{"formula": "Au3Ag4Cu2In3", "sg": "P3m1", "xc": "r2SCAN+rVV10", "remark": "doubtful: it includes the strain energy of another functional's geometry", "E_f [eV per atom]": 0.05}